Relaxed structures from a DFT study of the etch step CF4(g) → CF3 (on 1 Al and 1 O) + F (on 1 Al) (CF4 breaking its C-F bond) on bare amorphous Al2O3

They can include metastable forms, forms that only their symmetry keeps from distorting, and reference structures, such as a clean host or a free molecule. Many lattices were held, and may come from another functional. Learned potentials proposed many of the starting structures, and made any amorphous part.

A slab (36 Al, 1 C, 4 F, 6 H and 57 O atoms), relaxed in r2SCAN+rVV10 with the first 52 atoms held:
104
Lattice="10.3634 0 0 -0.0736 10.699 0 0 0 27.5" pbc="T T F"
H 0.559 4.656 6
H 9.607 0.713 6.199
H 5.632 10.403 6.731
O 0.467 5.129 6.829
O 9.748 10.666 6.761
H 9.216 6.821 7.071
O 5.081 10.394 7.52
H 5.85 3.325 7.611
H 1.074 0.032 7.696
O 8.667 6.339 7.703
O 9.895 2.857 7.856
O 7.309 9.059 7.923
O 7.394 1.112 8.008
O 5.21 2.731 8.013
O 2.407 3.369 8.13
Al 9.449 4.684 8.081
Al 1.776 5.05 8.104
O 2.843 6.349 8.106
Al 8.641 10.293 8.097
O 1.708 0.529 8.281
Al 1.059 2.227 8.485
Al 5.694 1.061 8.626
O 7.882 4.029 8.639
O 9.609 8.793 8.656
Al 8.473 2.212 8.85
Al 5.698 9.097 8.78
Al 8.071 7.672 8.858
O 3.776 9.044 9.201
Al 3.864 3.176 9.336
O 0.419 4.942 9.326
O 9.387 0.712 9.424
Al 3.141 7.388 9.432
O 4.031 1.361 9.509
O 6.329 7.542 9.528
Al 2.936 10.63 9.5
O 5.972 10.427 9.972
Al 6.879 4.149 10.114
O 0.801 2.328 10.245
O 5.134 4.168 10.174
Al 10.305 8.272 10.16
O 1.593 7.613 10.329
O 9.011 7.104 10.36
O 7.605 2.534 10.503
O 2.728 4.054 10.619
Al 0.226 0.58 10.739
O 4.096 6.629 10.674
Al 0.954 4.024 10.781
O 1.936 10.629 10.955
O 7.274 5.504 11.122
Al 5.875 6.843 11.183
O 9.971 9.604 11.252
Al 4.009 4.947 11.604
Al 5.892 10.107 11.678
Al 8.944 6.034 11.777
Al 8.097 1.825 11.992
O 10.142 4.615 12
Al 1.838 7.178 12.051
O 6.294 8.392 12.147
O 9.78 1.368 12.178
O 7.259 0.36 12.473
O 0.114 7.349 12.507
O 4.403 10.54 12.546
O 2.458 5.627 12.621
O 5.206 5.951 12.648
O 4.572 3.485 12.706
Al 2.532 10.357 12.691
O 2.556 8.515 12.929
Al 10.096 9.027 12.924
O 2.353 1.487 13.222
O 7.579 2.792 13.408
Al 0.603 1.375 13.517
O 8.528 5.845 13.501
O 0.775 10.315 13.548
Al 3.499 2.631 13.836
Al 6.908 8.338 13.824
O 8.549 9.05 13.784
Al 5.924 3.271 13.851
Al 9.878 4.635 13.885
Al 7.795 10.623 14.136
O 0.007 2.878 14.188
Al 4.852 0.044 14.324
Al 2.386 5.379 14.389
Al 5.12 6.06 14.37
O 5.004 1.807 14.518
O 6.278 9.859 14.59
Al 2.691 8.371 14.748
O 0.703 5.578 14.81
Al 8.732 2.622 14.859
O 2.955 3.864 14.87
O 6.084 4.657 14.925
O 3.522 6.703 14.902
O 6.443 7.084 14.867
O 3.425 9.92 14.951
Al 7.719 5.736 15.144
O 8.681 0.963 15.181
O 8.691 4.231 15.398
O 1.161 8.159 15.5
Al 0.026 6.937 15.724
O 8.769 6.779 16.119
F 0.816 6.322 17.617
F 10.008 4.529 18.045
C 0.172 5.587 18.598
F 9.627 6.348 19.148
F 1.094 5.251 19.473

A slab (36 Al, 1 C, 4 F, 6 H and 57 O atoms), relaxed in r2SCAN+rVV10 with the first 52 atoms held:
104
Lattice="10.3634 0 0 -0.0736 10.699 0 0 0 27.5" pbc="T T F"
H 0.559 4.656 6
H 9.607 0.713 6.199
H 5.632 10.403 6.731
O 0.467 5.129 6.829
O 9.748 10.666 6.761
H 9.216 6.821 7.071
O 5.081 10.394 7.52
H 5.85 3.325 7.611
H 1.074 0.032 7.696
O 8.667 6.339 7.703
O 9.895 2.857 7.856
O 7.309 9.059 7.923
O 7.394 1.112 8.008
O 5.21 2.731 8.013
O 2.407 3.369 8.13
Al 9.449 4.684 8.081
Al 1.776 5.05 8.104
O 2.843 6.349 8.106
Al 8.641 10.293 8.097
O 1.708 0.529 8.281
Al 1.059 2.227 8.485
Al 5.694 1.061 8.626
O 7.882 4.029 8.639
O 9.609 8.793 8.656
Al 8.473 2.212 8.85
Al 5.698 9.097 8.78
Al 8.071 7.672 8.858
O 3.776 9.044 9.201
Al 3.864 3.176 9.336
O 0.419 4.942 9.326
O 9.387 0.712 9.424
Al 3.141 7.388 9.432
O 4.031 1.361 9.509
O 6.329 7.542 9.528
Al 2.936 10.63 9.5
O 5.972 10.427 9.972
Al 6.879 4.149 10.114
O 0.801 2.328 10.245
O 5.134 4.168 10.174
Al 10.305 8.272 10.16
O 1.593 7.613 10.329
O 9.011 7.104 10.36
O 7.605 2.534 10.503
O 2.728 4.054 10.619
Al 0.226 0.58 10.739
O 4.096 6.629 10.674
Al 0.954 4.024 10.781
O 1.936 10.629 10.955
O 7.274 5.504 11.122
Al 5.875 6.843 11.183
O 9.971 9.604 11.252
Al 4.009 4.947 11.604
Al 5.891 10.115 11.675
Al 8.962 6.049 11.786
Al 8.099 1.832 11.996
O 10.148 4.617 12.011
Al 1.827 7.171 12.043
O 6.291 8.394 12.137
O 9.78 1.384 12.175
O 7.25 0.373 12.484
O 0.095 7.327 12.471
O 4.401 10.545 12.534
O 2.456 5.629 12.622
O 5.204 5.954 12.65
O 4.576 3.465 12.669
Al 2.526 10.368 12.685
O 2.543 8.525 12.892
Al 10.118 9.005 12.955
O 2.345 1.508 13.204
O 7.591 2.816 13.411
Al 0.6 1.39 13.51
O 8.54 5.849 13.529
O 0.772 10.336 13.536
Al 3.501 2.633 13.816
Al 5.914 3.237 13.812
Al 6.91 8.336 13.801
O 8.546 9.048 13.79
Al 9.912 4.654 13.895
Al 7.786 10.62 14.145
O -0.001 2.886 14.205
Al 4.846 0.037 14.311
Al 2.393 5.387 14.391
Al 5.093 6.066 14.366
O 5.004 1.798 14.497
O 6.264 9.838 14.581
Al 2.657 8.392 14.708
O 3.021 3.891 14.845
O 0.718 5.565 14.839
O 6.487 7.051 14.842
Al 8.731 2.637 14.88
O 6.052 4.63 14.877
O 3.515 6.736 14.889
O 3.394 9.94 14.91
Al 7.62 5.61 15.061
O 8.635 0.981 15.196
O 1.072 8.18 15.321
O 8.697 4.256 15.436
Al 0.362 6.822 16.05
O 8.879 6.835 16.185
F 7.148 5.988 17.199
C 8.152 6.97 17.292
F 7.525 8.141 17.368
F 0.95 6.359 17.522
F 8.788 6.758 18.424

A slab (36 Al, 1 C, 4 F, 6 H and 57 O atoms), relaxed in r2SCAN+rVV10 with the first 52 atoms held:
104
Lattice="10.3634 0 0 -0.0736 10.699 0 0 0 27.5" pbc="T T F"
H 0.559 4.656 6
H 9.607 0.713 6.199
H 5.632 10.403 6.731
O 0.467 5.129 6.829
O 9.748 10.666 6.761
H 9.216 6.821 7.071
O 5.081 10.394 7.52
H 5.85 3.325 7.611
H 1.074 0.032 7.696
O 8.667 6.339 7.703
O 9.895 2.857 7.856
O 7.309 9.059 7.923
O 7.394 1.112 8.008
O 5.21 2.731 8.013
O 2.407 3.369 8.13
Al 9.449 4.684 8.081
Al 1.776 5.05 8.104
O 2.843 6.349 8.106
Al 8.641 10.293 8.097
O 1.708 0.529 8.281
Al 1.059 2.227 8.485
Al 5.694 1.061 8.626
O 7.882 4.029 8.639
O 9.609 8.793 8.656
Al 8.473 2.212 8.85
Al 5.698 9.097 8.78
Al 8.071 7.672 8.858
O 3.776 9.044 9.201
Al 3.864 3.176 9.336
O 0.419 4.942 9.326
O 9.387 0.712 9.424
Al 3.141 7.388 9.432
O 4.031 1.361 9.509
O 6.329 7.542 9.528
Al 2.936 10.63 9.5
O 5.972 10.427 9.972
Al 6.879 4.149 10.114
O 0.801 2.328 10.245
O 5.134 4.168 10.174
Al 10.305 8.272 10.16
O 1.593 7.613 10.329
O 9.011 7.104 10.36
O 7.605 2.534 10.503
O 2.728 4.054 10.619
Al 0.226 0.58 10.739
O 4.096 6.629 10.674
Al 0.954 4.024 10.781
O 1.936 10.629 10.955
O 7.274 5.504 11.122
Al 5.875 6.843 11.183
O 9.971 9.604 11.252
Al 4.009 4.947 11.604
Al 5.889 10.107 11.68
Al 8.935 6.028 11.769
Al 8.106 1.823 11.992
O 10.137 4.628 11.986
Al 1.855 7.183 12.056
O 9.786 1.354 12.187
O 6.293 8.391 12.15
O 7.27 0.353 12.457
O 0.132 7.354 12.529
O 2.462 5.626 12.621
O 5.21 5.946 12.643
O 4.404 10.536 12.56
O 4.568 3.48 12.708
Al 2.527 10.357 12.684
O 2.577 8.514 12.945
Al 10.098 9.03 12.911
O 2.342 1.473 13.223
O 7.574 2.775 13.419
O 8.53 5.852 13.497
O 0.786 10.292 13.544
Al 0.588 1.355 13.565
Al 3.49 2.618 13.831
Al 6.909 8.342 13.83
O 8.559 9.036 13.779
Al 5.919 3.262 13.856
Al 9.883 4.642 13.87
O 0.012 2.909 14.15
Al 7.824 10.622 14.111
Al 4.862 0.037 14.341
Al 2.388 5.37 14.391
Al 5.122 6.054 14.365
O 4.997 1.803 14.523
O 6.308 9.878 14.592
O 0.703 5.596 14.793
Al 2.717 8.359 14.767
Al 8.756 2.632 14.851
O 2.938 3.846 14.866
O 6.085 4.653 14.922
O 3.527 6.686 14.902
O 6.441 7.083 14.864
O 3.473 9.887 15.004
O 8.798 0.952 15.102
Al 7.717 5.733 15.143
O 8.694 4.237 15.395
Al -0.013 6.993 15.597
O 1.193 8.157 15.551
F 1.427 1.064 15.929
O 8.768 6.809 16.089
C 0.981 1.255 17.179
F 0.168 2.307 17.189
F 0.333 0.184 17.577
F 2.014 1.486 17.962

A slab (36 Al, 1 C, 4 F, 6 H and 57 O atoms), relaxed in r2SCAN+rVV10 with the first 52 atoms held:
104
Lattice="10.3634 0 0 -0.0736 10.699 0 0 0 27.5" pbc="T T F"
H 0.559 4.656 6
H 9.607 0.713 6.199
H 5.632 10.403 6.731
O 0.467 5.129 6.829
O 9.748 10.666 6.761
H 9.216 6.821 7.071
O 5.081 10.394 7.52
H 5.85 3.325 7.611
H 1.074 0.032 7.696
O 8.667 6.339 7.703
O 9.895 2.857 7.856
O 7.309 9.059 7.923
O 7.394 1.112 8.008
O 5.21 2.731 8.013
O 2.407 3.369 8.13
Al 9.449 4.684 8.081
Al 1.776 5.05 8.104
O 2.843 6.349 8.106
Al 8.641 10.293 8.097
O 1.708 0.529 8.281
Al 1.059 2.227 8.485
Al 5.694 1.061 8.626
O 7.882 4.029 8.639
O 9.609 8.793 8.656
Al 8.473 2.212 8.85
Al 5.698 9.097 8.78
Al 8.071 7.672 8.858
O 3.776 9.044 9.201
Al 3.864 3.176 9.336
O 0.419 4.942 9.326
O 9.387 0.712 9.424
Al 3.141 7.388 9.432
O 4.031 1.361 9.509
O 6.329 7.542 9.528
Al 2.936 10.63 9.5
O 5.972 10.427 9.972
Al 6.879 4.149 10.114
O 0.801 2.328 10.245
O 5.134 4.168 10.174
Al 10.305 8.272 10.16
O 1.593 7.613 10.329
O 9.011 7.104 10.36
O 7.605 2.534 10.503
O 2.728 4.054 10.619
Al 0.226 0.58 10.739
O 4.096 6.629 10.674
Al 0.954 4.024 10.781
O 1.936 10.629 10.955
O 7.274 5.504 11.122
Al 5.875 6.843 11.183
O 9.971 9.604 11.252
Al 4.009 4.947 11.604
Al 5.894 10.106 11.679
Al 8.937 6.028 11.773
Al 8.105 1.825 11.993
O 10.138 4.62 11.993
Al 1.846 7.183 12.055
O 6.299 8.39 12.146
O 9.787 1.361 12.184
O 7.264 0.358 12.468
O 0.124 7.358 12.53
O 4.404 10.535 12.548
O 2.458 5.628 12.618
O 5.208 5.949 12.645
O 4.574 3.484 12.701
Al 2.531 10.356 12.69
O 2.568 8.514 12.939
Al 10.091 9.038 12.915
O 2.354 1.481 13.219
O 7.585 2.792 13.408
Al 0.605 1.368 13.541
O 8.53 5.848 13.5
O 0.78 10.305 13.546
Al 3.501 2.626 13.829
Al 5.927 3.267 13.846
Al 6.908 8.337 13.827
O 8.553 9.048 13.787
Al 9.876 4.628 13.878
Al 7.797 10.624 14.133
O 0.004 2.885 14.177
Al 4.855 0.042 14.328
Al 2.387 5.377 14.388
Al 5.121 6.053 14.367
O 5.009 1.805 14.507
O 6.282 9.86 14.587
O 0.7 5.588 14.792
Al 2.708 8.364 14.759
Al 8.738 2.625 14.865
O 2.947 3.857 14.858
O 6.085 4.652 14.921
O 3.526 6.695 14.899
O 6.441 7.08 14.864
O 3.436 9.915 14.968
Al 7.715 5.731 15.146
O 8.698 0.962 15.167
O 8.694 4.235 15.398
O 1.187 8.152 15.54
Al -0.016 6.986 15.593
F 1.255 0.959 16.123
O 8.766 6.805 16.092
F 3.196 1.542 16.904
C 1.999 1.084 17.228
F 2.033 10.608 17.812
F 1.403 1.94 18.043

A slab (36 Al, 1 C, 4 F, 6 H and 57 O atoms), relaxed in r2SCAN+rVV10 with the first 52 atoms held:
104
Lattice="10.3634 0 0 -0.0736 10.699 0 0 0 27.5" pbc="T T F"
H 0.559 4.656 6
H 9.607 0.713 6.199
H 5.632 10.403 6.731
O 0.467 5.129 6.829
O 9.748 10.666 6.761
H 9.216 6.821 7.071
O 5.081 10.394 7.52
H 5.85 3.325 7.611
H 1.074 0.032 7.696
O 8.667 6.339 7.703
O 9.895 2.857 7.856
O 7.309 9.059 7.923
O 7.394 1.112 8.008
O 5.21 2.731 8.013
O 2.407 3.369 8.13
Al 9.449 4.684 8.081
Al 1.776 5.05 8.104
O 2.843 6.349 8.106
Al 8.641 10.293 8.097
O 1.708 0.529 8.281
Al 1.059 2.227 8.485
Al 5.694 1.061 8.626
O 7.882 4.029 8.639
O 9.609 8.793 8.656
Al 8.473 2.212 8.85
Al 5.698 9.097 8.78
Al 8.071 7.672 8.858
O 3.776 9.044 9.201
Al 3.864 3.176 9.336
O 0.419 4.942 9.326
O 9.387 0.712 9.424
Al 3.141 7.388 9.432
O 4.031 1.361 9.509
O 6.329 7.542 9.528
Al 2.936 10.63 9.5
O 5.972 10.427 9.972
Al 6.879 4.149 10.114
O 0.801 2.328 10.245
O 5.134 4.168 10.174
Al 10.305 8.272 10.16
O 1.593 7.613 10.329
O 9.011 7.104 10.36
O 7.605 2.534 10.503
O 2.728 4.054 10.619
Al 0.226 0.58 10.739
O 4.096 6.629 10.674
Al 0.954 4.024 10.781
O 1.936 10.629 10.955
O 7.274 5.504 11.122
Al 5.875 6.843 11.183
O 9.971 9.604 11.252
Al 4.009 4.947 11.604
Al 5.892 10.106 11.678
Al 8.944 6.034 11.778
Al 8.097 1.824 11.992
O 10.142 4.616 12
Al 1.837 7.178 12.05
O 6.295 8.391 12.145
O 9.781 1.368 12.177
O 7.26 0.359 12.47
O 0.113 7.348 12.507
O 4.403 10.54 12.543
O 2.457 5.627 12.619
O 5.207 5.95 12.648
O 4.571 3.485 12.704
Al 2.531 10.357 12.693
O 2.554 8.514 12.928
Al 10.095 9.026 12.924
O 2.351 1.488 13.22
O 7.578 2.791 13.407
Al 0.601 1.374 13.519
O 8.527 5.845 13.501
O 0.774 10.314 13.548
Al 3.498 2.631 13.835
Al 5.923 3.271 13.85
Al 6.907 8.336 13.823
O 8.548 9.048 13.784
Al 9.878 4.636 13.885
Al 7.795 10.621 14.134
O 0.007 2.879 14.187
Al 4.852 0.044 14.322
Al 2.386 5.38 14.387
Al 5.12 6.059 14.37
O 5.002 1.807 14.515
O 6.277 9.859 14.587
Al 2.69 8.37 14.746
O 0.703 5.578 14.811
Al 8.732 2.622 14.857
O 2.956 3.866 14.868
O 6.083 4.655 14.925
O 3.522 6.704 14.9
O 6.444 7.083 14.868
O 3.421 9.923 14.943
Al 7.72 5.735 15.145
O 8.685 0.962 15.175
O 8.69 4.23 15.398
O 1.161 8.159 15.501
Al 0.027 6.937 15.727
O 8.771 6.774 16.123
F 0.841 6.334 17.621
F 10.246 4.4 17.937
C 0.265 5.487 18.552
F 9.62 6.109 19.104
F 1.195 5.222 19.441
